Compound  Case  Theory  Remark  Result
gaseous c-C4HF7  name: heptafluorocyclobutane  binary-encounter-Bethe (BEB) theory on Hartree-Fock orbitals with an ωB97M-V threshold  not checked against measurements; its ionization threshold is unsure  rate coefficient for ionization by electron impact (Maxwell–Boltzmann distribution, k_BT_e = 2 eV) 2.8e-17 m³/s; rate coefficient for ionization by electron impact (Maxwell–Boltzmann distribution, k_BT_e = 3 eV) 3.9e-16 m³/s; rate coefficient for ionization by electron impact (Maxwell–Boltzmann distribution, k_BT_e = 5 eV) 4.4e-15 m³/s; rate coefficient for ionization by electron impact (Maxwell–Boltzmann distribution, k_BT_e = 10 eV) 4e-14 m³/s
near-interface O vacancy in Al2O3/GaN(0001)  1.1 Å into the amorphous Al2O3 from interface 2, the N face, (000-1), of GaN against Al2O3, at a site bonded to 3 Al  hybrid DFT (HSE06)  one site in one model; a nearby site is lower; a lower state of another sort isn't counted; a lower structure may be missing; this method missed its lab check; includes rebonding  defect transition level above the valence band of GaN for charge +2 → +1, without lattice relaxation after the transition 3.24 eV; relaxation energy after the vertical transition from charge +2 to +1 2.01 eV; defect transition level above the valence band of GaN for charge +1 → +2, without lattice relaxation after the transition 0.57 eV; relaxation energy after the vertical transition from charge +1 to +2 0.66 eV; ΔQ (+2/+1) 11.3 amu^½ Å
Σ99 (557)[1-10] symmetric tilt grain boundary in fcc Au  -  DFT (r2SCAN)  this method missed its lab check; a lower structure may exist; may depend on the cell's size  grain boundary energy per unit area 0.279 J/m²; excess volume per unit area 0.28 Å
gas-phase reaction Al(CH3CH(CH2)CH3)2(EtCp) → Al(CH3CH(CH2)CH3)(EtCp)(CH3) + CH3CHCH2  -  ωB97M-V//PBE0-D3(BJ)  this method missed its lab check on main-group barriers; a bond opens before this saddle, over an unknown barrier  ΔH‡ at 298 K for one step 184.9 kJ mol⁻¹
underdense amorphous InGaZnO4 of density 5.24 g/cm³  O atom (bonded to 3 In at 2.13 to 2.16 Å), defect-free, quenched sample 2  LAK on r2SCAN geometries  such values missed their lab check; a learned potential made the glass  NQCC C_Q for ¹⁷O 1.72 MHz
5-layer stack of MoS2 in AbA CaC BcB CbC BaB stacking  sites lettered from the bottom, anions in capitals  rev-vdW-DF2  not checked against measurements  E_VBM − E_vac (top side) -5.557 eV; conduction band minimum relative to the top vacuum level -4.631 eV
amorphous In-Ga-O with In:Ga = 2:1  O atom (neighbours Ga at 1.93 Å (which has 5 O), In at 2.27 Å (5 O), In at 2.28 Å (7 O), In at 2.34 Å (6 O); H at 1.87 Å; 1.87 Å from the defect) at interstitial H (charge 0; as H on metal; nearest metals In at 2.1 Å, Ga at 2.7 Å, In at 2.8 Å, In at 3.2 Å and Ga at 3.2 Å)  HSE06 on r2SCAN geometries  a learned potential made the glass; the structure isn't a minimum in HSE06; this form is never the stable one in HSE06  Fermi contact coupling A_iso of ¹⁷O -98.0 MHz; principal value of A(¹⁷O) with the smallest magnitude -56.0 MHz; intermediate-magnitude principal component of the oxygen-17 hyperfine interaction -57.0 MHz; ¹⁷O hyperfine principal value (largest in magnitude) -180 MHz
wurtzite-structure AlN with 50% of its cation sites occupied by Sc  (0001) film at 0% biaxial strain, one quasi-random Al24Sc24N48 cell, single domain  DFT (r2SCAN)  not checked against measurements  piezoelectric modulus e33 3.60 C/m2; piezoelectric modulus e31 -0.85 C/m2; piezoelectric modulus e15 -0.12 C/m2; e31,f -4.69 C/m2
amorphous In-Ga-Zn-O (In:Ga:Zn = 1:1:4)  H atom (neighbours Zn at 1.63 Å (which has 3 O), Ga at 1.83 Å (4 O); nearest O at 2.42 and 2.43 Å) at an O vacancy holding one H (charge 0; as H on metal; the missing O was bonded to 2 Ga and 2 Zn; nearest metals Zn at 1.4 Å, Ga at 1.9 Å, Ga at 2.3 Å, Zn at 2.6 Å and Zn at 3.0 Å)  DFT (r2SCAN)  not checked against measurements; a learned potential made the glass; this form is never the stable one in HSE06  A_iso(¹H) 124 MHz; ¹H hyperfine interaction along the principal axis of weakest coupling 120 MHz; middle eigenvalue of the ¹H hyperfine matrix (ordered by magnitude) 123 MHz; ¹H hyperfine coupling tensor principal component (largest in magnitude) 128 MHz
gaseous InH2(NEtMe)  -  PBE0-D3(BJ)  -  dipole moment 0.49 D; orbital energy of the HOMO -5.96 eV; calculated HOMO–LUMO gap 4.76 eV; zero-point vibrational correction 320.0 kJ mol⁻¹; standard molar entropy S°_m(298 K) 370 J/(mol K); harmonic wavenumber of the most intense infrared absorption 2963 cm-1
interstitial H at the Σ3 (111)[1-10] symmetric tilt grain boundary in bcc Mo  one H atom per 0.17 nm² of boundary, pulled along its normal at 0 K with the lateral lattice held, 30-site bicrystal 4.5 Å across at its narrowest with boundaries 14 Å apart  DFT (PBEsol)  not checked against measurements; usually a few % past an instability  ideal tensile strength (ITS, max. normal stress) 34.2 GPa
α-quartz SiO2(0001) with 9.7 geminal silanols per nm²  etch step (*O)Si(OH)3 + H3PO4(g) → *OH + Si(OH)3(OPO(OH)2)(g) (H3PO4 breaking the last Si-O back bond; once the site has reacted with 1 H2O), 1.44 nm² cell  HSE06-D3(BJ)//r2SCAN+rVV10 with a ωB97M-V cluster correction  not checked against measurements  binding energy of the reactant to the surface (negative if bound) -1.15 eV; reaction energy ΔEr (free reactants → free products) 0.56 eV; energy of reaction from infinitely separated reactants to surface-bound products prior to desorption -0.89 eV; desorption energy of the gas-phase product 1.45 eV